Calculated properties

Pt5Au3 (space group I4/mmm)
functional: PBE
remark: doubtful
enthalpy of mixing ΔH_mix with respect to pure Fm-3m platinum and Fm-3m gold: 57.12 meV/atom

PtAu (space group P4/mmm)
functional: PBE
remark: doubtful: it includes the strain energy of another functional's geometry
enthalpy of mixing ΔH_mix with respect to pure Fm-3m platinum and Fm-3m gold: 77.98 meV/atom